Computed values

When PtPdGeSi (Pm, no. 6) is calculated with AM05 (remark: doubtful: it includes the strain energy of another functional's geometry), the ΔH$_{mix}$ relative to Pt$_{2}$GeSi (Pmc21) and Pd$_{2}$GeSi (Pmc21) is -10.74 meV per atom.